Calculations on Na3Li5Si2O8 (space group C2/c) with r2SCAN meta-GGA (remark: without LO-TO splitting) yield a highest-frequency Γ mode without LO–TO splitting of 986 cm^-1. Calculations on BaPdAg3 (space group No. 107) with r2SCAN meta-GGA yield a mean atomic volume of 23 Å^3/atom. Calculations on LiSr2NTe (space group No. 123) with HSE06 hybrid DFT yield a formation energy from the elements of -1.1 eV per atom. With r2SCAN meta-GGA, we obtain for MoCu2Ga4 (space group No. 139) a net spin moment of 0.0 Bohr magnetons per atom. With an optimally tuned hybrid (PBE-based), we obtain for β-tellurium(VI) oxide a tuned SR EXX fraction of 24.5 % and a spread of the Wannier function used for tuning of 0.82 Å². Calculations on HgScO2 (space group No. 166) with r2SCAN+rVV10 yield a density of 7.88 g/cc, a formation energy ΔEcp relative to the most competing phases of 180 meV/atom, a cohesive energy of 5.04 eV per atom and a density of states at the Fermi level of 0.38 per eV per atom. Calculations on Na4AuTl (space group No. 69) with r2SCAN meta-GGA yield a solar absorptance αs (flat surface) of 30 %, a Q_LSP (−ε′/ε″) at 633 nm of 1.05, a spectral reflectance at 633 nm of 74 % and a luminous transmittance in daylight (10 nm film) of 39 %. With HSE06 hybrid DFT, we obtain for ZnGa2ZrN4 (space group No. 160) a calculated minimum direct band gap of 3.22 eV. Calculations on Sc3PbN (space group No. 221) with DFT (PBE) yield a formation energy from the elements of -1.0 eV per atom. Calculations on LiMg2In2 (space group No. 63) with r2SCAN, for the best-conducting or the mean polarisation yield a lowest plasmon resonance energy (max-conductivity or avg. polarization) of 11.51 eV. With r2SCAN+rVV10, we obtain for Li2CaC6P (space group No. 160) a calculated E_gap of 0.0 eV. Calculations on KNaZnO2 (space group No. 12) with DD-r2SCANH with spin-orbit coupling yield a calculated E_gap of 5.0 eV.